According to MS2, LaNaTe2 (R3m) (remark: doubtful: it includes the strain energy of another functional's geometry) has a formation energy of -1.42 eV per atom.
At the GW (G0W0 from r2SCAN) level, Ba2S4SrZn (Cmmm) shows a computed smallest direct gap of 2.599 eV.